First-principles data

Compound & Symmetry & lab value & Method & Formation energy [eV per atom] \\
\hline
tantalum molybdenum antimonide TaMo$_4$Sb$_4$ & I4/m & - & DFT-r2SCAN & -0.07 \\
Bi$_3$BaO$_5$Cl & Cm & - & DFT-HSE06 & -1.47 \\
SnNa$_2$Ge$_2$O$_7$ & P$\bar{1}$ & - & DFT-r2SCAN & -1.90 \\
rubidium copper iron fluoride Rb$_2$CuFeF$_6$ & Fm$\bar{3}$m & - & DFT-r2SCAN & -2.55 \\
As$_2$O$_3$ & Fdd2 & As2O3 (claudetite, P21/c): formation enthalpy = -156.2 kcal/mol (single crystal, 298 K) & r2SCAN+rVV10 & -1.26 \\
Ba2TaMoO6 & Fm-3m & - & DFT-HSE06 & -2.81 \\
potassium sodium aluminum arsenide K$_2$NaAlAs$_2$ & Ibam & - & HSEsol & -0.66 \\
fluorite ThO$_2$ & - & formation enthalpy = -1226.4 kJ/mol (fluorite, 298 K, combustion calorimetry) & DFT-r2SCAN & -4.20 \\
AcHCl$_2$ & P6$_3$/mmc & - & DFT-HSE06 & -2.03 \\
Ba$_2$MgB$_2$O$_6$ & R$\bar{3}$m & - & DFT-HSE06 & -2.87 \\
intermetallic BaCd$_2$ & P6$_3$/mmc & - & DFT-r2SCAN & -0.34 \\
PtOF$_2$ & C2/m & - & r2SCAN+D4 & -1.05 \\
indium titanium fluoride InTiF$_6$ & Imma & - & DFT-r2SCAN & -3.19 \\
manganese chloride MnCl$_3$ & Fddd & - & DFT-PBE & -1.01 \\
K$_3$ReO$_2$C$_4$N$_4$ & P$\bar{1}$ & - & DFT-r2SCAN & -0.64 \\
nickel telluride NiTe$_2$ & Pa$\bar{3}$ & NiTe2 (P-3m1): formation enthalpy = -21 kcal/mol (298 K) & r2SCAN+rVV10 & -0.18 \\
CaBaP$_2$S$_6$ & P$\bar{1}$ & - & DFT-PBE & -1.12 \\
barium tantalum nitride BaTa$_2$N$_4$ & Cmcm & - & DFT-r2SCAN & -1.17 \\
NaAl(PO4)F & C2/c & - & DFT-r2SCAN & -2.96 \\
Y$_2$LaC$_4$S & Immm & - & DFT-r2SCAN & -0.91 \\
MnOF & P4$_1$2$_1$2 & - & r2SCAN+U & -2.38 \\
ScSbO$_4$ & I$\bar{4}$m2 & - & DFT-HSE06 & -2.38 \\
intermetallic NiBe & P2$_1$3 & - & DFT-r2SCAN & -0.29 \\
barium titanium sulfide BaTiS$_3$ & C222$_1$ & - & DFT-r2SCAN & -1.95 \\